With DFT-r2SCAN, we obtain for BaMgAu2Sn [I-4m2] a Ba 5d contribution to N(E_F) in states per eV per Ba atom of 0.60, an Au 5d contribution to N(E_F) in states per eV per Au atom of 0.084, a Sn 5s contribution to N(E_F) in states per eV per Sn atom of 0.031 and a Sn 5p contribution to N(E_F) in states per eV per Sn atom of 0.75.